Computed values

RuTi (Pm-3m), N trapped at a vacancy of Ti / RPBE on rescaled r2SCAN geometries (remark: not checked against measurements) / log10 of the vacancy concentration per host atom required to trap 50% of the N at 100 °C: -5.8 / log10 of the vacancy concentration per host atom required to trap 50% of the N at 400 °C: -3.7 / log10 of the vacancy concentration per host atom required to trap 50% of the N at 800 °C: -2.7
CNb (#225), N at a vacancy trap on the Nb sublattice / PBEsol on rescaled r2SCAN geometries (remark: not checked against measurements) / log10 of the vacancy concentration per host atom required to trap 50% of the N at 100 °C: -56.5 / log10 of the vacancy concentration per host atom required to trap 50% of the N at 400 °C: -31.4 / log10 of the vacancy concentration per host atom required to trap 50% of the N at 800 °C: -19.8